| Formula | Space group | System | Method | Remark | Result |
|---|---|---|---|---|---|
| B3 AlAs | - | interstitial Ti diffusion, path: the lowest for long-range travel, charge +1 | r2SCAN | not checked against measurements | E_m(ΔV/V_0 = -1.5%, hydrostatic strain) 2.045 eV; E_m(ΔV/V_0 = +1.5%, hydrostatic strain) 1.877 eV; lowest migration barrier over all orientations under -2% biaxial strain in the (001) plane 2.054 eV; lowest migration barrier over all orientations under +2% biaxial strain in the (001) plane 1.819 eV; minimum hopping barrier among orientations at ε = -1% under uniaxial stress σ ∥ [110] 1.964 eV; minimum hopping barrier among orientations at ε = +1% under uniaxial stress σ ∥ [110] 1.914 eV |
| cubic Y2O3 | - | interstitial As diffusion, path: the lowest for long-range travel, charge +3 | r2SCAN | not checked against measurements | E_m(ΔV/V_0 = -1.5%, hydrostatic strain) 2.098 eV; E_m(ΔV/V_0 = +1.5%, hydrostatic strain) 1.913 eV; lowest migration barrier over all orientations under -2% biaxial strain in the (001) plane 2.034 eV; lowest migration barrier over all orientations under +2% biaxial strain in the (001) plane 1.726 eV; minimum hopping barrier among orientations at ε = -1% under uniaxial stress σ ∥ [110] 1.986 eV; minimum hopping barrier among orientations at ε = +1% under uniaxial stress σ ∥ [110] 1.928 eV |
| wurtzite BeO | - | interstitial In diffusion, path: the lowest for long-range travel, charge +1 | r2SCAN | a rival form or path lies close; not checked against measurements | E_m(ΔV/V_0 = -1.5%, hydrostatic strain) 2.498 eV; E_m(ΔV/V_0 = +1.5%, hydrostatic strain) 2.327 eV; diffusion barrier at -2% equibiaxial strain in the (001) plane 2.349 eV; minimum hopping barrier among orientations at ε = -1% under uniaxial stress σ ∥ [100] 2.402 eV; minimum hopping barrier among orientations at ε = +1% under uniaxial stress σ ∥ [100] 2.419 eV |
| cubic BAs | - | interstitial Ar diffusion, path: the lowest for long-range travel, charge 0 | r2SCAN | not checked against measurements | E_m(ΔV/V_0 = -1.5%, hydrostatic strain) 1.888 eV; E_m(ΔV/V_0 = +1.5%, hydrostatic strain) 1.759 eV; lowest migration barrier over all orientations under -2% biaxial strain in the (001) plane 1.925 eV; lowest migration barrier over all orientations under +2% biaxial strain in the (001) plane 1.679 eV; minimum hopping barrier among orientations at ε = -1% under uniaxial stress σ ∥ [110] 1.917 eV; minimum hopping barrier among orientations at ε = +1% under uniaxial stress σ ∥ [110] 1.834 eV |
| rock-salt ZrN | Fm-3m | Nb migration by the vacancy mechanism, path: the lowest for long-range travel, on Zr's site, paired with a vacancy of Zr | PBEsol | a rival form or path lies close; not checked against measurements | E_m(ΔV/V_0 = -1.5%, hydrostatic strain) 4.665 eV; E_m(ΔV/V_0 = +1.5%, hydrostatic strain) 4.276 eV; lowest migration barrier over all orientations under -2% biaxial strain in the (001) plane 4.611 eV; lowest migration barrier over all orientations under +2% biaxial strain in the (001) plane 3.771 eV; minimum hopping barrier among orientations at ε = -1% under uniaxial stress σ ∥ [100] 4.415 eV; minimum hopping barrier among orientations at ε = +1% under uniaxial stress σ ∥ [100] 4.315 eV |
| Ta | Im-3m | V migration by the vacancy mechanism, path: the lowest for long-range travel, on Ta's site, paired with a vacancy of Ta | PBEsol | a rival form or path lies close; this method missed its lab check | E_m(ΔV/V_0 = -1.5%, hydrostatic strain) 1.002 eV; E_m(ΔV/V_0 = +1.5%, hydrostatic strain) 0.936 eV; lowest migration barrier over all orientations under -2% biaxial strain in the (110) plane 0.975 eV; lowest migration barrier over all orientations under +2% biaxial strain in the (110) plane 0.878 eV; minimum hopping barrier among orientations at ε = -1% under uniaxial stress σ ∥ [100] 0.973 eV; minimum hopping barrier among orientations at ε = +1% under uniaxial stress σ ∥ [100] 0.964 eV |
| zinc-blende GaAs | - | interstitial He diffusion, path: the lowest for long-range travel, charge 0 | r2SCAN | this method missed its lab check | E_m(ΔV/V_0 = -1.5%, hydrostatic strain) 0.706 eV; E_m(ΔV/V_0 = +1.5%, hydrostatic strain) 0.667 eV; lowest migration barrier over all orientations under -2% biaxial strain in the (001) plane 0.710 eV; lowest migration barrier over all orientations under +2% biaxial strain in the (001) plane 0.652 eV; minimum hopping barrier among orientations at ε = -1% under uniaxial stress σ ∥ [110] 0.676 eV; minimum hopping barrier among orientations at ε = +1% under uniaxial stress σ ∥ [110] 0.662 eV |
| CuAu-type InGaAs2 | - | interstitial Br diffusion, an ordered alloy, path: the lowest for long-range travel within one plane, charge -1 | r2SCAN | not checked against measurements | E_m(ΔV/V_0 = -1.5%, hydrostatic strain) 1.050 eV; E_m(ΔV/V_0 = +1.5%, hydrostatic strain) 0.949 eV; diffusion barrier at -2% equibiaxial strain in the (001) plane 1.166 eV; diffusion barrier at +2% equibiaxial strain in the (001) plane 0.901 eV; lowest migration barrier over all orientations with uniaxial stress along tetragonal [100] giving -1% strain 1.065 eV; lowest migration barrier over all orientations with uniaxial stress along tetragonal [100] giving +1% strain 0.998 eV |